We ran r2SCAN with semicore states on an O atom (bonded to 1 In and 2 Ga at 1.87 to 2.20 Å) in low-density amorphous InGaZnO$_{4}$ (5.53 g/cm³) (sample 6, generated by quenching, no defect introduced) (remark: such values missed their lab check; a learned potential made the glass) and found that its quadrupole coupling C_Q of ¹⁷O is 6.06 MHz.